Computed values

Compound  Symmetry  Method  Mean atomic volume [Å^3/atom]
Y$_{2}$VTe$_{5}$  Pbam  r2SCAN+rVV10  27.8
PbNiO$_{3}$  Fd$\bar{3}$m  r2SCAN  11.8
Sc3Se5  P-1  r2SCAN+rVV10  24.0
LiPd7  Fm-3m  r2SCAN  14.6
MgSnSe  Cm  r2SCAN+rVV10  28.9
BaBiSbSe2  Cm  r2SCAN  36.7
Co3Pt2O7  P-3c1  r2SCAN  9.8
Pt$_{2}$GaSe$_{5}$F  Pmmn  r2SCAN+rVV10  21.5
GaMoO$_{3}$  P6$_{3}$/mmc  r2SCAN+U  11.2
RuV$_{2}$O$_{6}$  P2$_{1}$  r2SCAN+U  10.1
BiVSiO$_{6}$  P2$_{1}$/c  r2SCAN+rVV10  14.1
Mn$_{6}$IrGa  Fm$\bar{3}$m  r2SCAN  14.1